4H-SiC [P63mc], B on Si's site next to F on C's site, 4H polytype, charge +1, spin 1/2, on the hexagonal site of Si and the quasi-cubic site of C, about C1 symmetry, nucleus: C with 4 Si at 1.88 to 1.89 Å, 4.59 Å from the atom with the most spin by HSE06 (remark: this charge is never the stable one) -> smallest-magnitude principal value of the ¹³C hyperfine tensor 16.7 MHz, A(¹³C) principal value (second largest in magnitude) 16.8 MHz, principal ¹³C hyperfine coupling constant of largest magnitude 20.6 MHz, core polarisation term of the ¹³C isotropic HFCC -0.98 MHz
C [Fd-3m], Al on C's site next to N on C's site, charge -1, spin 1/2, about Cs symmetry, nucleus: C with 4 C at 1.53 to 1.54 Å, 3.73 Å from the atom with the most spin, mean of 2 alike by HSE06 -> smallest-magnitude principal value of the ¹³C hyperfine tensor 12.6 MHz, A(¹³C) principal value (second largest in magnitude) 12.8 MHz, principal ¹³C hyperfine coupling constant of largest magnitude 16.2 MHz, core polarisation term of the ¹³C isotropic HFCC -0.69 MHz